lanthanum indate (LaInO3) (P6_3/mmc, No. 194), Sr-on-La substitution, substitution level 1/6; AM05; total spin moment m_s of the cell 0.986 μ_B; largest local spin magnetic moment μ_spin 0.081 μ_B
ordered Ba0.5Sr0.5LaCuS3 (Amm2, No. 38); DFT-PBEsol; electron effective mass m* 0.74 m₀
CdSnO2 (110) surface (P2_1/m, No. 11), 8.3 Å thick layer; DFT-HSE06; ionization energy 5.16 eV
HfSn2S4Se2 (C2/m), sheet, 3 layers; HSE06+D3(BJ); computed lowest direct bandgap 1.545 eV; hole effective mass m_h* harmonically averaged over directions 0.258 m₀